| Formula | Symmetry | System | Method | BEEF-vdW ensemble uncertainty in the S adsorption energy [eV] |
|---|---|---|---|---|
| orthorhombic Cu3Ge | - | (100) face, slab: large | the study of adsorption in BEEF-vdW (on RPBE's structures) | 0.14 |
| ThGeTe | I4/mmm | (001) face | the study of adsorption in BEEF-vdW (on RPBE's structures) | 0.13 |